First-principles data

Calculations on HfTiGe2 [P2_1/m, no. 11] with DFT-PBEsol yield a mean Ge-site bond distance (CN = 9) of 2.703 angstrom.